Calculated properties

Within HSE, F-43m CuBr(100) on F-43m ZnSe(100), fit 2 (remark: not checked against measurements) is found to have a valence band offset (CuBr relative to ZnSe) of 0.90 eV and a conduction band offset (CuBr relative to ZnSe) of 0.73 eV.

Within r²SCAN, RhGe on ZnO(000-1) is found to have an interface energy per unit area of 1.52 J/m².

Within r²SCAN, ErSi/AlP(110) is found to have an interface energy per unit area of -0.35 J/m².

Within r2SCAN+rVV10, CaZrO3(010) on top of Au(100) (remark: it rests on a soft mode; this method missed its lab check) is found to have a film's through-thickness static dielectric constant κ of 47.0.